At the RPBE+D3 level, In$_{2}$SbAs (P$\bar{4}$m2, no. 115) shows a highest Gamma-point phonon wavenumber of the calculated cell of 190.1 cm-1 and a ΔE$_{mix}$ vs. F$\bar{4}$3m InAs and F$\bar{4}$3m InSb of 19.84 meV atom⁻¹.
At the DFT-PBE level, GaBNP (P3m1) shows a highest Gamma-point phonon wavenumber of the calculated cell of 858.6 cm-1.
According to DFT-PBEsol, ScAlGa$_{2}$O$_{6}$ (Cm, no. 8) has a highest Gamma-point phonon wavenumber of the calculated cell of 751.5 cm-1 and a ΔE$_{mix}$ vs. Cm ScGa$_{3}$O$_{6}$ and Cm ScAl$_{3}$O$_{6}$ of -6.261 meV atom⁻¹.
According to PET-OMat-S (machine-learned potential), CsRbPdHgI$_{6}$ (I$\bar{4}$m2, no. 119) has a highest Gamma-point phonon wavenumber of the calculated cell of 189.9 cm-1.
According to PET-OMat-S (machine-learned potential), Pt$_{8}$GeSi$_{7}$ (Pm, no. 6) has a highest Gamma-point phonon wavenumber of the calculated cell of 402.2 cm-1.
At the DFT (r2SCAN) level, MgZnO$_{2}$ (P4/mmm, no. 123) shows a highest Gamma-point phonon wavenumber of the calculated cell of 519.0 cm-1.
At the SevenNet-0 (machine-learned potential) level, Sr2SnRuO6 (I4/m) (remark: not the ground state) shows a highest Gamma-point phonon wavenumber of the calculated cell of 707.3 cm-1.
At the vdW-DF-cx level, alpha-CsCl shows a highest Gamma-point phonon wavenumber of the calculated cell of 130.2 cm-1.
According to DFT-PBEsol, rock-salt CsH (Fm-3m) has a highest Gamma-point phonon wavenumber of the calculated cell of 488.3 cm-1.
According to DFT-PBE, a sheet of Al4Ga2Te3Se3 has a highest Gamma-point phonon wavenumber of the calculated cell of 422.4 cm-1.
According to SevenNet-l3i5 (machine-learned potential), SrCaPb$_{2}$O$_{6}$ (I$\bar{4}$2m, no. 121) has a highest Gamma-point phonon wavenumber of the calculated cell of 576.5 cm-1.
At the PET-OMAD-S (machine-learned potential) level, In$_{2}$PN (P$\bar{4}$m2, no. 115) shows a highest Gamma-point phonon wavenumber of the calculated cell of 470.6 cm-1 and a ΔE$_{mix}$ vs. F$\bar{4}$3m InP and F$\bar{4}$3m InN of 131.9 meV atom⁻¹.